Simulation summary

Crystal & Space group & Functional & Bulk modulus [GPa] & measured \\
\hline
Fe$_{17}$Ga$_8$MnTa$_6$ & I4mm, no. 107 & r2SCAN & 156 & - \\
O$_2$Pr$_2$S & P6$_3$/mmc, no. 194 & r²SCAN+rVV10 & 115 & - \\
PtTe & P6$_3$/mmc, no. 194 & r²SCAN+rVV10 & 135 & - \\
NZr & R$\bar{3}$m, no. 166 & r2SCAN & 259 & NZr (cubic rocksalt, Fm-3m): bulk modulus = 249 GPa \\
BeO$_4$V$_2$ & P2$_1$/c, no. 14 & r²SCAN+U & 212 & - \\
Sc$_3$TaTi & Pnma, no. 62 & r2SCAN & 76 & - \\
Hg$_3$O$_{12}$SrTi$_4$ & Im$\bar{3}$, no. 204 & r2SCAN & 204 & - \\
WBSe3 & R-3m & r²SCAN+rVV10 & 52 & - \\
As$_4$CdGa$_2$Si & I$\bar{4}$2m, no. 121 & r²SCAN+rVV10 & 72 & - \\
O$_2$SeY$_2$ & I4/mmm, no. 139 & r2SCAN & 91 & - \\
CuMo$_2$O$_7$ & C2, no. 5 & r2SCAN & 82 & - \\
LaSb$_4$Sc$_2$Th & R$\bar{3}$m, no. 166 & r2SCAN & 68 & - \\
Mn2PdO6 & Pbcn & r²SCAN+U & 224 & - \\
C$_2$MnO$_6$Sr & R$\bar{3}$c, no. 167 & r²SCAN+U & 87 & - \\
Ti6TaV3O22 & P1 & r²SCAN+U & 162 & - \\
LaNdO2(O2) & Cm & r2SCAN & 135 & - \\
P$_4$Sn$_2$TeZn$_3$ & Cmc2$_1$, no. 36 & r²SCAN+rVV10 & 70 & - \\
SmCuAsO & P4/nmm & r²SCAN+rVV10 & 93 & - \\
Ag$_3$P$_6$Pb$_2$Sn$_3$ & I$\bar{4}$3m, no. 217 & r2SCAN & 58 & - \\
fluorite-type Ga$_2$Pt & - & r2SCAN & 135 & - \\
CaLiPd$_2$Y & Pnma, no. 62 & PBEsol & 59 & - \\
NaCaBr3Cl2 & Pnma & r2SCAN & 11 & - \\
La$_3$Si$_8$Y & P$\bar{4}$m2, no. 115 & r2SCAN & 83 & - \\
B$_4$Cs$_4$O$_{16}$SiTi$_3$ & I$\bar{4}$2m, no. 121 & r2SCAN & 137 & - \\